crystal, symmetry, system, functional, energy of substitution [eV]
AlCo₂Si₂, "P3̄m1, No. 164", "aluminum-site palladium (Pd_Al), substitution level 1/6", MACE-MPA-0 (machine-learned potential), 1.2